Within PBE, tetragonal Dy-Ni-Bi compound Dy$_{4}$Ni$_{3}$Bi$_{8}$ in P$\bar{4}$m2 is found to have a mean atomic volume of 25.7 Å³/atom.
A freestanding sheet of HfPbSe$_{2}$Te$_{2}$ was studied in LDA (remark: doubtful), where its work function φ equals 5.13 eV.
trigonal Ag$_{5}$AsInO$_{6}$ in P312 ((0001) in-plane biaxial strain of +1.5%) was studied in PBEsol, where its DOS near E$_{F}$ (about ±0.4 eV) equals 0.134 states/eV per atom, its energy relative to the unstrained structure equals 3.796 meV per atom and its mean in-plane stress (negative in compression) equals 3.108 GPa.
monoclinic LuO$_{7}$ScSi$_{2}$ in C2 was studied in PBEsol, where its softest optical mode frequency at q = 0 (negative if unstable) equals 123.2 1/cm.
Within PBEsol, rhombohedral GeO$_{6}$SnZn$_{2}$ in R3 is found to have a computed direct gap E$_{g}$,dir of 1.423 eV.
Within GFN1-xTB (tight binding), rhombohedral Bi$_{2}$SeTe$_{2}$ in R$\bar{3}$m ((0001) biaxial strain, ε$_{∥}$ = -4.5%, ε$_{⊥}$ = 0) is found to have a softest optical mode frequency at q = 0 (negative if unstable) of 54.43 1/cm.
Within rev-vdW-DF2, monoclinic Ge$_{3}$O$_{8}$Zn$_{5}$ in Cm is found to have a mean atomic volume of 12.8 Å³/atom.
Within PBEsol, rhombohedral Mg-Zr-Bi compound MgZrBi$_{2}$ in R$\bar{3}$m is found to have a unit-cell parameter a of 4.132 Å, a unit cell dimension c of 21.77 Å, a theoretical density of 8.258 g cm⁻³, a mean distance to the closest neighbouring atom of 2.993 Å, a minimum first-shell distance around Mg of 3.005 Å and a distance from Mg to its farthest first-shell neighbor of 3.005 Å.